First-principles data

[HSEsol] In2GaAs3 (Imm2), +4.5% shear deformation between [001] and [100] (remark: doubtful: the gap is so narrow that the bands may be crossed or inverted): calculated bandgap energy = 0.02 eV
[LDA] MgZnO2 (P3m1): calculated bandgap energy = 1.84 eV; vs measured: Mg0.5Zn0.5O (alloy): band gap 4.5 eV (film, metastable solid solution)
[HSE06] InAlGa2O6 (R3): calculated bandgap energy = 4.44 eV
[PBE] Nb6HgSn (Pm-3): calculated bandgap energy = 0.00 eV
[HSE06] Pb3Ti2SnO9 (P4mm), (100)-plane biaxial strain: +2%: calculated bandgap energy = 2.89 eV
[PBEsol] TiBiFe2O6 (R3), under biaxial strain of -3% in the (11-20) plane, other dimensions fixed: calculated bandgap energy = 0.00 eV
[r²SCAN+rVV10] aluminum nitride (P6_3/mmc): calculated bandgap energy = 2.32 eV; vs measured: AlN (P63mc): band gap 6.02 eV (298 K, direct)
[r2SCAN] BaCaHf2O6 (P4/mmm), in the unit cell of SrCaHf2O6: calculated bandgap energy = 4.26 eV